Calculated properties

SiFI3(a) → SiI3(a) + F(a) on the Si-terminated (112) face of the tetragonal polymorph of MoSi2; harmonic transition-state theory on RPBE//rev-vdW-DF2 (remark: an adsorbate has partly split; the path may rise further; a lower path, on which other bonds change too, may exist; the barrier may be far too high, as the path may not begin at the reactant's lowest pose; only an estimate, as no saddle converged); log₁₀ of the forward rate constant k_f (s⁻¹) at 200 °C -8.0; log₁₀ of the forward rate constant k_f (s⁻¹) at 300 °C -4.6; log₁₀ of the forward rate constant k_f (s⁻¹) at 400 °C -2.3
2H-aluminium nitride, defect pair of H at an interstitial site and a N self-interstitial, charge 0, C1 symmetry, atom: the defect's H, with 1 N as neighbours; r²SCAN; ω_E (stiffest axis, all other atoms clamped) 3190 cm^-1; Einstein wavenumber along the intermediate principal axis (all other atoms fixed) 1437 cm^-1; Einstein wavenumber along the softest principal axis (all other atoms fixed) 936 cm^-1
gaseous TaCl2(OMe)⁻, doublet, anion of: dichloro(methoxo)tantalum; ωB97X-D3(BJ); E_ZPE 1.165 eV; highest vibrational frequency in the harmonic approximation 3075 cm^-1
splitting of adsorbed CHNH2 into adsorbed CNH2 and one hydrogen adatom on the silicon-terminated (210) face of HfSi (axis lengths b < c < a); rev-vdW-DF2 (remark: this method missed its lab check); barrier height from the adsorbed reactant to the transition state 1.09 eV
reaction C2* → 2 C* on Si-terminated MnP-type RhSi(011) (axes b < a < c); harmonic transition-state theory on rev-vdW-DF2 (remark: this method missed its lab check on barriers; the surface itself rearranges); log₁₀ of the forward rate constant k_f (s⁻¹) at 200 °C -14.6; log₁₀ of the forward rate constant k_f (s⁻¹) at 300 °C -9.8; log₁₀ of the forward rate constant k_f (s⁻¹) at 400 °C -6.4; lg(k_rev/s⁻¹) at 300 °C, site-normalised, unit coverages 1.7
monolayer of MoS2, one impact of a neutral 15 eV Ar atom, incident along the normal, aimed at a point 0.1 Å from the highest Mo atom, on a line that passes 1.77 Å from S at the top and 1.80 Å from S at the top, slab at 0 K, depths below the host's highest atom, negative above it; r²SCAN molecular dynamics (remark: one trajectory, not a mean); instantaneous projectile kinetic energy (t = 75.4 fs) 2.08 eV; instantaneous projectile kinetic energy (t = 93.7 fs) 3.37 eV; instantaneous projectile kinetic energy (t = 109.1 fs) 4.00 eV; instantaneous projectile kinetic energy (t = 123.8 fs) 4.11 eV
AlMe2Cl adsorbed on a free sheet of graphene, adsorbed as the whole molecule, 0.77 per square nanometre; r²SCAN+rVV10; net charge of the adsorbed species by Bader partitioning 0.00 e; change in work function on adsorption (ΔΦ) 0.23 eV
Pca2_1 ZrO2 (001) slab in vacuum (3 cation layers), c as the polar axis, 1×2 slab, 1 O²⁻ removed from the negative side and placed on the positive side in each 53 Å² cell; HSE06 on r²SCAN+rVV10 geometries (remark: not checked against measurements); E(parent bulk) − E(monoclinic P21/c bulk) 62.7 meV per cation
gas-phase dissociation InMe(OSiH3)⁺ → In(OSiH3) + CH3⁺; ωB97M-V//ωB97X-D3(BJ) (remark: not checked against measurements); energy change on dissociation at 0 K 3.56 eV
substitutional Si at a lattice site 2.2 Å below the stepped Ir(211) surface; RPBE on rescaled rev-vdW-DF2 geometries (remark: the same calculation in rev-vdW-DF2 missed its lab check on pure metals); substitution energy of Si for Ir relative to bulk Si and bulk Ir -0.79 eV; impurity segregation energy, E(this site) − E(same site type 4.6 Å deep) -0.55 eV
the reaction MoCl5* → MoCl4* + Cl* on Si-terminated Mo3Si(110) precovered with 5.2 I per nm², 1.35 nm² cell; optB88-vdW//rev-vdW-DF2 (remark: the same calculation in rev-vdW-DF2 missed its lab check on clean surfaces' barriers; any barrier to entering the layer is left out); energy of the activated complex relative to the reactant in the gas phase -1.48 eV
O interstitial in amorphous In-Ga-Zn-O (In:Ga:Zn = 3:1:1), at a site where it rests at charge 0 as a peroxide ion, with O bonded to Zn at 2.00 Å, In at 2.19 Å, In at 2.21 Å, and O bonded to In at 2.33 Å, In at 2.42 Å, Zn at 2.50 Å, In at 2.55 Å; HISS (remark: a learned potential made the glass; not checked against measurements, and a related check on crystals missed; a single hole may be bound too weakly; one site in one model); U_eff -0.21 eV
(111)-oriented CoSi2 with a bare surface ending in the atomic planes Si, Co, Si, surface Si atom (bonded to 3 Co and 3 Si, and to C of the adsorbate; 0.1 Å below the adsorbate-free surface's top heavy atom; one of 2 alike) beside intact adsorbed hexafluorobutadiene, surface concentration Γ = 0.91 nm⁻²; r²SCAN+rVV10 (remark: at best metastable, as a reacted form is lower); min. Si-Co bond distance 2.29 Å; maximum Si–Co bond length 2.31 Å; shortest Si–Si bond 2.54 Å; largest bond length d(Si–Si) 2.58 Å; r(Si_surf–C_ads) 1.99 Å
indium monophosphide (F-43m), coherent twin interface on the (111) plane, twin related by rotation about the plane normal, not by reflection; LDA on r²SCAN geometries (remark: not checked against measurements); planar fault energy 10.4 mJ/m²
clean Mo(110), reaction [C6H12BO2]* + MoCl5 → Cl* + [C6H12BO2]MoCl4* at a full inhibitor layer of pinacolborane (bound by HBpin → BC6H12O2* + ½ H2; 2.6 per nm²), A = 1.54 nm², P = 10 Pa; transition-state theory on optB88-vdW//r²SCAN+rVV10 (remark: not checked against measurements; each molecule is taken to wait as the bound ion; from a constrained structure, not a true saddle; the adsorbed precursor is ionized, so this holds only at about one per cell; with estimated vibrations); log10[k(400 °C)/s⁻¹] for the adsorbed precursor state reacting -16.2
nickel monoaluminide (Pm-3m), [100] tensile test at a constant confining pressure of 8 GPa, other stresses relaxed, stress and strain measured from the hydrostatically compressed state; r²SCAN (remark: past the first instability in r2SCAN); transverse strain along [010] at 70% tensile strain -12.7 %
Ta at the coincidence interface of Cu(111) with cubic (3C) SiC(111) terminated by Si, one impurity atom per 0.72 nm², near-coincidence match of 13:9 surface cells, in-plane rotation 13.9°, misfit accommodated by straining SiC -1.4% and -1.4%; RPBE (remark: not checked against measurements; an idealized interface, with no sites tried inside the SiC); solute binding energy at the most stable site relative to a substitutional site in bulk Cu, negative if bound -0.99 eV
InGaZnO4 in a low-density amorphous state at 5.24 g/cm³, H atom (of a hydroxyl; nearest O at 0.975 and 2.34 Å; its O has Ga at 1.89 Å (which has 4 O), In at 2.31 Å (4 O)) at interstitial H (charge -1; as a hydroxyl; nearest metals Ga at 2.5 Å, In at 2.8 Å, Zn at 3.1 Å, Ga at 3.2 Å and Zn at 5.4 Å); HSE06 on r²SCAN geometries (remark: such values missed their lab check, which had only other elements; a learned potential made the glass; it may ionize in a larger cell; metals trap two of the electrons, and in HSE06 such forms are almost never as stable as charge +1; includes a lasting rearrangement of the glass); quadrupolar coupling C_Q(²H) 0.272 MHz; asymmetry parameter of the nuclear quadrupole interaction 0.04
hydroxylated wurtzite ZnO(0001), with 5.6 bridging OH per nm², etch step *Zn + *OH + HF(g) → *Zn-F + H2O(g) (HF turning OH into H2O), 1.08 nm² surface cell; HSE06-D3(BJ)//r²SCAN+rVV10 (remark: not checked against measurements; a higher saddle may lie on the way; the polar slab has an unscreened field; the product is barely a minimum; the saddle covers only a later part of the step; the saddle covers only part of the step); E_TS − E_products(ads) 0.00 eV
wurtzite-structure GaN containing 16.7 at.% beryllium and 16.7 at.% silicon relative to total cations, relaxed lattice parameters and positions (zero stress), one Ga32Be8Si8N48 SQS, no configurational averaging; r²SCAN+rVV10; N effective coordination number 3.7; average bond length of N 1.863 Å
Si3N4 (amorphous, surface NH2: 4.3 nm⁻², surface NH: 4.3 nm⁻²), etch step (*N)3Si(NH2) + HF(g) + H2O(g) → (*N)3SiF + H2O(g) + NH3(g) (HF replacing NH2, with H2O as the proton's relay), surface Si with pre-reaction bonds to N of 1.73, 1.73, 1.79 and 1.79 Å, of which the 1.73 Å one breaks, lateral cell area 1.16 nm²; HSE06-D3(BJ)//r²SCAN+rVV10 (remark: not checked against measurements; its edge-sharing tetrahedra may be unusually reactive; one patch of a glass that a learned potential made; one site of one small amorphous model; the surface is metastable, as it has a lower form); reaction energy ΔE_r (free reactants → free products) -0.96 eV; energy of the adsorbed products relative to the separated reactants -1.98 eV; total desorption energy of the two gaseous products 1.02 eV
gas-phase dissociative ionization e⁻ + MoCp2(NH2) → MoCp2 + NH2⁺ + 2 e⁻; r²SCAN-D4//ωB97X-D3(BJ) (remark: not checked against measurements); 0 K thermochemical threshold energy 13.38 eV
cubic yttrium sesquioxide (Ia-3), N-on-O substitution, charge 0, spin 1/2, about C1 symmetry, nucleus: O with 4 Y at 2.25 to 2.34 Å, 2.95 Å from the atom with the most spin; HSE; ¹⁷O A_iso -3.31 MHz; ¹⁷O axial hyperfine parameter b with A∥ = a + 2b -2.96 MHz; ¹⁷O nuclear quadrupole coupling e²Qq/h -0.60 MHz; nuclear quadrupole coupling asymmetry η 0.40; atomic spin population (Voronoi partitioning) 0.016 electrons; integrated s spin density inside the atomic PAW sphere 0.001 electrons
Cu diffusion along the fcc Al Σ3[1-10](111) STGB; r²SCAN (remark: this method missed its lab check); relative energy of substitutional Cu, referenced to the most stable Cu state there 0.00 eV; relative energy of the substitutional Cu–vacancy pair on Al sites, referenced to the most stable Cu state there 0.67 eV; relative stability of the Cu interstitial/interstitialcy (energy above the lowest-energy Cu state there) 1.64 eV